crystal, space group, system, method, remark, result
cyclic fragment cyclo[CH2CH2CH2CH2CHCH] adsorbed at the Mo/Si-terminated (110) facet of tetragonal MoSi2, -, -, rev-vdW-DF2, -, shortest bond from adsorbate C to surface Si 1.94 Å; shortest bond from adsorbate C to surface Mo 2.65 Å; shortest bond from adsorbate H to surface Mo 2.04 Å; C-H bond length within the adsorbate 1.17 Å; longest C-C bond length within the adsorbate 1.54 Å
bare p(2×2) buckled-dimer (100) surface of germanium modified by adding 3.1 HBr per square nanometer, -, "recoil ejection of Br from the surface, kick along the outward normal to the Br atom, which has 1 Br-Ge bond to the surface and is outermost, 1.28 nm² cell at 0 K", r2SCAN, -, length of its Br-Ge bond to the surface (before the kick) 2.34 Å; Bader charge of the kicked Br (before the kick) -0.45 e
WN, Pm-3m, "interstitial C, most stable site, C next to 6 W, C taken from diamond", PBEsol on rescaled r²SCAN geometries, not checked against measurements, solution energy (without zero-point energy) 0.19 eV
zinc-blende AlAs, F-43m, "C on As's site next to Te on As's site, in its lowest form at each charge", r2SCAN, not checked against measurements, "relaxation volume (charge 0) -18.0 Å³; slope of the formation energy with tensile biaxial strain in the (001) plane (charge 0, minimum over orientations) 80 meV/%; slope of the formation energy with tensile biaxial strain in the (001) plane (charge 0, maximum over orientations) 94 meV/%; slope of the formation energy with tensile strain under uniaxial stress along [110] (charge 0, minimum over orientations) 32 meV/%; slope of the formation energy with tensile strain under uniaxial stress along [110] (charge 0, maximum over orientations) 47 meV/%"